{"compound": "BiInSe3", "space_group": "R3m", "method": "DFT-r2SCAN", "powder SHG coefficient [pm/V]": 45.7, "largest second-harmonic generation d coefficient for all-parallel polarisations [pm/V]": 60.6, "Miller's delta [pm/V]": 0.034}
{"compound": "CuAu-ordered In0.5Al0.5As", "space_group": "P-4m2", "method": "DFT-r2SCAN", "powder SHG coefficient [pm/V]": 46.7, "largest second-harmonic generation d coefficient for all-parallel polarisations [pm/V]": 63.8, "Miller's delta [pm/V]": 0.069}